{"compound": "K2ThSnSe4", "space_group": "P2/m", "system": "neutral H interstitial, 32-atom cell, from the pure elements", "method": "SevenNet-0 (machine-learned potential)", "energy of formation [eV]": 0.9}
{"compound": "tetragonal Sc4RuCo3", "space_group": "P4/mmm, no. 123", "system": "substitutional Ta on the Sc site (Ta_Sc) (next to 8 Co), on 1 of 16 sublattice sites", "method": "DFT-PBEsol", "remark": "doubtful", "net magnetic moment of the simulation cell (spin only) [μ_B]": 0.914}
{"compound": "(001) orthorhombic NbVSi surface", "space_group": "Pnma, no. 62", "system": "11.8 Å thick layer", "method": "HSEsol", "remark": "doubtful: it includes the strain energy of another functional's geometry", "γ_surf [J/m2]": 3.3}
{"compound": "Cd4SeTe3", "space_group": "Amm2", "method": "DFT-PBEsol", "volume per atom [A^3/atom]": 33}
{"compound": "monoclinic BiSb3O2S4", "space_group": "Cm, no. 8", "method": "DFT-r2SCAN", "remark": "doubtful", "hole effective mass (harmonic mean over directions) [m₀]": 1.023}
{"compound": "(11-20) hexagonal MnCuGa surface", "space_group": "P-6m2, no. 187", "system": "4.1 Å thick layer", "method": "DFT-HSE06", "theoretical band-gap energy [eV]": 0.0}
{"compound": "tetragonal Co2Pt", "space_group": "I4_1/amd, no. 141", "method": "DFT-PBEsol", "a-axis length [Å]": 3.647, "unit-cell parameter c [Å]": 21.92, "density [g/cm^3]": 14.26, "average nearest-neighbor distance [Å]": 2.534, "shortest nearest-neighbor distance [Å]": 2.530}
{"compound": "rhombohedral La4MgIn3", "space_group": "R-3m, no. 166", "method": "DFT-r2SCAN", "electronic DOS in a window of about ±0.4 eV centered on the Fermi energy [states/eV per atom]": 0.725}
{"compound": "tetragonal La4Y4Sc", "space_group": "I4/mmm, no. 139", "method": "DFT-PBEsol", "electronic DOS in a window of about ±0.2 eV centered on the Fermi energy [states/eV per atom]": 1.734, "G_Hill [GPa]": 20.29, "isotropic Young's modulus in the Voigt–Reuss–Hill (VRH) scheme [GPa]": 51.36, "elastic stiffness constant C11 [GPa]": 66.40, "elastic stiffness constant C12 [GPa]": 13.55, "elastic stiffness constant C13 [GPa]": 28.10}
{"compound": "SrCo2Ga2", "space_group": "I4/mmm", "system": "(100) surface, 8.3 Å film", "method": "HISS", "theoretical band-gap energy [eV]": 0.0}
{"compound": "rhombohedral YRhAl4Ge2", "space_group": "R-3m, no. 166", "method": "DFT-PBEsol", "compression modulus [GPa]": 94}
{"compound": "trigonal ZrTi3C2Se2", "space_group": "P3m1, no. 156", "method": "PET-OMAD-S+D3(BJ) (machine-learned potential)", "elastic stiffness constant C44 [GPa]": 164.1, "Poisson's ratio (Voigt–Reuss–Hill average)": 0.201}
{"compound": "VCo3", "space_group": "Pm-3m", "system": "Al substituting for V, 1 in 8", "method": "MS-PBEl", "electronic DOS in a window of about ±0.4 eV centered on the Fermi energy [states/eV per atom]": 0.692}
{"compound": "orthorhombic BaSi2", "system": "substitutional Ti on the Si site (Ti_Si) (site 2 of 3), on 1 of 16 sublattice sites", "method": "AM05", "theoretical ε(lowest unoccupied) − ε(highest occupied) [eV]": 0.000}
{"compound": "monoclinic MoAl4", "space_group": "Cm, no. 8", "system": "substitutional Ge on the Al site (Ge_Al) (site 1 of 7), on 1 of 24 sublattice sites", "method": "r2SCAN+SOC", "electronic DOS in a window of about ±0.4 eV centered on the Fermi energy [states/eV per atom]": 0.278}
{"compound": "hexagonal LaPd3In2", "space_group": "P6_3/mmc, no. 194", "system": "neutral In monovacancy (V_In), 36-atom simulation cell", "method": "DFT-r2SCAN", "electronic DOS in a window of about ±0.4 eV centered on the Fermi energy [states/eV per atom]": 0.522}
{"compound": "rhombohedral Na2CaGeBr6", "space_group": "R3, no. 146", "system": "substitutional Te on the Br site (Te_Br) (site 1 of 2), on 1 of 18 sublattice sites", "method": "revPBE0", "theoretical largest spacing between adjacent energy levels near the Fermi level [eV]": 2.359, "theoretical ε(lowest unoccupied) − ε(highest occupied) [eV]": 2.139, "net magnetic moment of the simulation cell (spin only) [μ_B]": 1, "maximum site-projected spin moment [μ_B]": 0.558}
{"compound": "orthorhombic BeZnTe2", "space_group": "Pmc2_1, no. 26", "system": "neutral Kr interstitial (Kr_i), 32-atom cell, chemical potentials of the pure elements", "method": "DFT-PBEsol", "energy of formation [eV]": 3.7}
{"compound": "(11-20) rhombohedral PtAg2Cu4 surface", "space_group": "R3m, no. 160", "system": "5.4 Å thick layer", "method": "HISS", "WF [eV]": 4.4}
{"compound": "Zr2IrP", "space_group": "P21/m", "system": "(001) surface, 7.1 Å film", "method": "DFT-r2SCAN", "WF [eV]": 2.5}
{"compound": "cubic TaCoSi", "space_group": "F-43m, no. 216", "system": "substitutional Mo on the Ta site (Mo_Ta), on 1 of 8 sublattice sites", "method": "DFT-HSE06", "theoretical largest spacing between adjacent energy levels near the Fermi level [eV]": 1.516, "theoretical ε(lowest unoccupied) − ε(highest occupied) [eV]": 0.000}
{"compound": "tetragonal Mg2LaZn4", "space_group": "I4/mmm, no. 139", "method": "DFT-r2SCAN", "formation energy per atom [eV per atom]": -0.2}
{"compound": "TiMo2Al2", "system": "(100) film, about 10 Å thick (on the ordered crystal's own axes), with Pt for the outermost Al", "method": "HISS", "WF [eV]": 4.3}
{"compound": "(010) orthorhombic Rb2PdO2 surface", "space_group": "Cmc2_1, no. 36", "system": "5.6 Å thick layer", "method": "SevenNet-0 (machine-learned potential)", "γ_surf [J/m2]": 0.2}